Formula  Symmetry  Case  Functional  Remark  Result
HfSeS  #156  -  r2SCAN+D4  -  volume 24.2 Å³ per atom
MgAl2SiN4  Pnma  -  r2SCAN+rVV10  -  net moment 0.00 μB per atom
CuBe2BS4  #31  -  r2SCAN+rVV10  -  theoretical band gap 2.79 eV
TiSn3O8  #71  -  hybrid DFT (HSE06)  -  static permittivity 19.8
Pb2Bi7Se  #160  -  r2SCAN+rVV10  -  density 9.51 g/cm³; energy above competing phases 72 meV/atom; cohesive energy 2.74 eV/atom; states at Fermi level 0.31 per eV per atom
AlRe3O12  #161  -  r2SCANh  -  net moment 0.00 μB per atom
Ba3HfTa2Se9(11-23) surface  #194  -  r2SCAN+U  -  surface energy 0.46 J/m²
Y2Au6In  #139  -  DFT (r2SCAN)  -  theoretical band gap 0.00 eV
YSc3Tc8  P3m1  -  DFT (r2SCAN)  -  density 8.12 g/cm³; energy above competing phases 8 meV/atom; cohesive energy 5.80 eV/atom; states at Fermi level 1.07 per eV per atom
Sn4TeSe7  #160  temperature: 900, bands: hse06  Boltzmann transport with scattering in proportion to the density of states (r2SCAN's bands fitted to HSE06's, with spin-orbit coupling)  -  Seebeck coefficient without doping at 900 K, with scattering in proportion to the density of states -307 μV/K
Ni2(TeO3)F2  #62  -  r2SCAN+U  -  net moment 0.00 μB per atom
Ti6O9(BO3)N  #174  -  DFT (r2SCAN)  -  net moment 0.00 μB per atom
cubic K2Sn2O3  -  -  DFT (r2SCAN)  -  shear modulus 19 GPa; Young's modulus 46 GPa
Bi2Hg2TaO4F4  #14  -  r2SCAN+rVV10  -  energy of formation -2.13 eV per atom
Tb2Ir2Ge  C2/c  -  DFT (r2SCAN)  -  volume 20.1 Å³ per atom
RhIrSe3  #148  -  evGW0 from r2SCAN  -  least direct gap by evGW0 1.05 eV
4H-GaN(20-21) surface  #186  -  DFT (r2SCAN)  may be polar  surface energy 2.51 J/m²
Sc3Hf3Os4Ir2  #25  -  phonons alone in r2SCAN, at 300 K  -  mean free path of electrons at 300 K in r2SCAN 77.4 nm
Ca2CuTeO6  P-1  -  r2SCAN+U  -  net moment 0.00 μB per atom
MnScAsO6  #149  -  r2SCAN+U  -  net moment 0.00 μB per atom
NaCu5V2S8(001) surface  #111  -  DFT (r2SCAN)  may be polar  surface energy 0.33 J/m²
TiSiO4  Cmmm  -  DFT (r2SCAN)  -  bulk modulus 269 GPa
Li2Ca7Mg12P12S2  P3m1  -  hybrid DFT (HSE06)  -  volume 21.1 Å³ per atom
Co7Pt6  #166  -  phonons alone in PBEsol, with the spins held in order, at 300 K  -  phonon-limited mean free path of electrons at 300 K 29.2 nm; phonon-limited resistivity at 300 K 9.05 μΩ cm